CaZrAl4 (space group F-43m) was studied in r2SCAN meta-GGA, where its average Bader charge of Ca equals 1.23 e, its average Bader charge of Zr equals 1.05 e and its average Bader charge of Al equals -0.57 e.

Within r2SCAN meta-GGA, Sc6Ga2C (space group Fm-3m) is found to have an average Bader charge of Sc of 1.32 e, an average Bader charge of Ga of -2.39 e and an average Bader charge of C of -2.42 e.

Within r2SCAN meta-GGA, tetragonal Rh2AgZn3 (space group P4/mmm) is found to have an average Bader charge of Rh of -0.53 e, an average Bader charge of Ag of -0.19 e and an average Bader charge of Zn of 0.42 e.

rhombohedral Li2BiIrO6 (space group R3) was studied in r2SCAN meta-GGA, where its average Bader charge of Li equals 0.90 e, its average Bader charge of Bi equals 2.33 e, its average Bader charge of Ir equals 2.24 e and its average Bader charge of O equals -1.06 e.

Within r2SCAN meta-GGA, orthorhombic La2Pd2Pt6Sb (space group Amm2) is found to have an average Bader charge of La of 1.76 e, an average Bader charge of Pd of -0.24 e, an average Bader charge of Pt of -0.59 e and an average Bader charge of Sb of 0.50 e.

tetragonal Zr4GaSn (space group P4/mcc) was studied in r2SCAN meta-GGA, where its average Bader charge of Zr equals 0.78 e, its average Bader charge of Ga equals -1.64 e and its average Bader charge of Sn equals -1.47 e.

monoclinic CaNi3P2 (space group C2/m) was studied in r2SCAN meta-GGA, where its average Bader charge of Ca equals 1.37 e, its average Bader charge of Ni equals 0.04 e and its average Bader charge of P equals -0.74 e.

orthorhombic C5H6N2O2 (space group Ibam) was studied in r²SCAN+rVV10, where its average Bader charge of C equals 0.84 e, its average Bader charge of H equals 0.16 e, its average Bader charge of O equals -1.25 e and its average Bader charge of N equals -1.33 e.

Within r²SCAN+rVV10, CH8BeF4LiNO (space group P21/c) is found to have an average Bader charge of F of -0.89 e.

Within r2SCAN meta-GGA, BaBe2Si2O7 (space group Pmn21) is found to have an average Bader charge of Ba of 1.69 e, an average Bader charge of Be of 1.76 e, an average Bader charge of Si of 3.32 e and an average Bader charge of O of -1.69 e.

Pt8Cu3B2 (space group C2/m) was studied in r2SCAN meta-GGA, where its average Bader charge of Pt equals -0.31 e, its average Bader charge of Cu equals 0.36 e and its average Bader charge of B equals 0.69 e.

Within r²SCAN+rVV10, orthorhombic Sn6Br5Cl7 (space group Amm2) is found to have an average Bader charge of Sn of 1.30 e, an average Bader charge of Br of -0.60 e and an average Bader charge of Cl of -0.69 e.

Within r2SCAN meta-GGA, Ti3Rh4Zn (space group R-3m) is found to have an average Bader charge of Ti of 1.51 e, an average Bader charge of Rh of -1.19 e and an average Bader charge of Zn of 0.23 e.

Within r²SCAN+rVV10, orthorhombic Ba2GeTe4 (space group Ama2) is found to have an average Bader charge of Ba of 1.42 e, an average Bader charge of Ge of 0.44 e and an average Bader charge of Te of -0.82 e.

monoclinic RbPtPb (space group C2/m) was studied in r2SCAN meta-GGA, where its average Bader charge of Rb equals 0.74 e, its average Bader charge of Pt equals -0.79 e and its average Bader charge of Pb equals 0.05 e.

Within r²SCAN+rVV10, orthorhombic CsLi2Br3 (space group Immm) is found to have an average Bader charge of Cs of 0.84 e, an average Bader charge of Li of 0.90 e and an average Bader charge of Br of -0.88 e.

tetragonal La7Bi2SbN2 (space group I4/mmm) was studied in r²SCAN+rVV10, where its average Bader charge of La equals 1.28 e, its average Bader charge of Bi equals -1.75 e, its average Bader charge of Sb equals -1.87 e and its average Bader charge of N equals -1.81 e.

rhombohedral Mn3C2 (space group R-3c) was studied in r2SCAN meta-GGA, where its average Bader charge of Mn equals 0.94 e and its average Bader charge of C equals -1.41 e.

tetragonal Pd6AgSn (space group P4/mmm) was studied in r2SCAN meta-GGA, where its average Bader charge of Pd equals -0.18 e, its average Bader charge of Ag equals 0.15 e and its average Bader charge of Sn equals 0.92 e.

trigonal RbCoPuCl6 (space group P312) was studied in r²SCAN+U, where its average Bader charge of Rb equals 0.90 e, its average Bader charge of Co equals 1.29 e, its average Bader charge of Pu equals 2.07 e and its average Bader charge of Cl equals -0.71 e.

tetragonal BaLa8Co4 (space group I4/m) was studied in r2SCAN meta-GGA, where its average Bader charge of Ba equals 0.41 e, its average Bader charge of La equals 0.74 e and its average Bader charge of Co equals -1.59 e.

Within r²SCAN+rVV10, tetragonal La9CSb5O4 (space group P4/n) is found to have an average Bader charge of La of 1.76 e, an average Bader charge of C of -1.88 e, an average Bader charge of Sb of -1.68 e and an average Bader charge of O of -1.38 e.

Within r²SCAN+rVV10, tetragonal GdOAt (space group P4/nmm) is found to have an average Bader charge of Gd of 2.05 e, an average Bader charge of O of -1.37 e and an average Bader charge of At of -0.67 e.

monoclinic NdCuS2 (space group P2_1/c) was studied in r2SCAN meta-GGA, where its average Bader charge of Nd equals 1.93 e, its average Bader charge of Cu equals 0.45 e and its average Bader charge of S equals -1.19 e.

monoclinic CaCuSbTe3 (space group P2_1/m) was studied in r²SCAN+rVV10, where its average Bader charge of Ca equals 1.46 e, its average Bader charge of Cu equals 0.11 e, its average Bader charge of Sb equals 0.73 e and its average Bader charge of Te equals -0.77 e.

Within r2SCAN meta-GGA, MnCoGe (space group P3m1) is found to have an average Bader charge of Mn of 0.67 e, an average Bader charge of Co of -0.34 e and an average Bader charge of Ge of -0.33 e.

rhombohedral CdAl3(BO3)4 (space group R32) was studied in r2SCAN meta-GGA, where its average Bader charge of Cd equals 1.42 e, its average Bader charge of Al equals 2.61 e, its average Bader charge of B equals 2.44 e and its average Bader charge of O equals -1.58 e.

Within r2SCAN meta-GGA, trigonal K3CdZn2F9 (space group P-3m1) is found to have an average Bader charge of K of 0.90 e, an average Bader charge of Cd of 1.49 e, an average Bader charge of Zn of 1.52 e and an average Bader charge of F of -0.80 e.

Within r²SCAN+rVV10, Y4AsTe2Se (space group P2/m) is found to have an average Bader charge of Y of 1.69 e, an average Bader charge of As of -2.12 e, an average Bader charge of Te of -1.46 e and an average Bader charge of Se of -1.70 e.

Li3Ta7O19 (space group P63/m) was studied in r2SCAN meta-GGA, where its average Bader charge of Li equals 0.91 e, its average Bader charge of Ta equals 3.08 e and its average Bader charge of O equals -1.28 e.

cubic Ni8RhTe8 (space group Fm-3m) was studied in r2SCAN meta-GGA, where its average Bader charge of Ni equals 0.06 e, its average Bader charge of Rh equals -0.18 e and its average Bader charge of Te equals -0.04 e.

Within r²SCAN+rVV10, monoclinic C19H6F6O6 (space group P2_1) is found to have an average Bader charge of C of 0.54 e, an average Bader charge of H of 0.12 e, an average Bader charge of O of -1.16 e and an average Bader charge of F of -0.67 e.